First-principles data

We ran rev-vdW-DF2 on a parallel bilayer of PtSe2 on SnS2 in AbC BcA stacking (sites lettered from the bottom, anions in capitals, strained to a common lattice) (remark: not checked against measurements; sensitive to the choice of valence shells) and found that its energy relative to AbC AbC stacking is 1.57 meV per unit cell and its interlayer spacing between the facing atomic planes is 2.915 Å.